DFT results

[r2SCAN on HSE06 geometries] AlN, nearest-neighbor Li_Al–S_N pair, charge +1, spin 1, about Cs symmetry, nucleus: N with 4 Al at 1.87 to 1.90 Å, 2.91 Å from the atom with the most spin, mean of 2 alike: e²Qq/h (¹⁴N) = 0.07 MHz, atomic spin population (Voronoi partitioning) = 0.036 electrons
[r2SCAN on HSE06 geometries] α-quartz SiO2 [P3221], Hf on Si's site next to S on O's site, charge -1, spin 1/2, about C1 symmetry (remark: this charge is never the stable one): total net spin on hafnium atoms = 0.41 electrons, total net spin on oxygen atoms = 0.26 electrons, total net spin on sulfur atoms = 0.12 electrons, total net spin on silicon atoms = 0.22 electrons